| Crystal | Symmetry | Theory | Heat of formation [eV atom⁻¹] |
|---|---|---|---|
| Hf2RuSi2 | No. 71 | HSE | -0.96 |